Computed values

Im-3m K(110) on Fm-3m CdF2(110), fit 2 by r²SCAN+rVV10 → minimum distance across the interface d_min 2.47 Å, interfacial dipole energy -1.54 eV